Calculations on La2Ta4SiGe3C2 (space group #107) with r²SCAN-L (remark: doubtful: it includes the strain energy of another functional's geometry) yield an alloy formation enthalpy from the P4/mmm parent compounds LaTa2Si2C and LaTa2Ge2C of -0.606 meV per atom.